Computed values

## gaseous VS2⁺, triplet, rearranged, cation of: vanadium disulfide
ωB97X-D3(BJ) results
smallest V–S separation: 2.265 Å
∠S–V–S: 52 °